DFT results

With PBE, we obtain for a neutral S antisite on the In site in SnInCo3S2 (R-3m, No. 166) (pure-element reservoirs, 28-atom supercell) (remark: doubtful: it includes the strain energy of another functional's geometry) an E_form of 0.9 eV.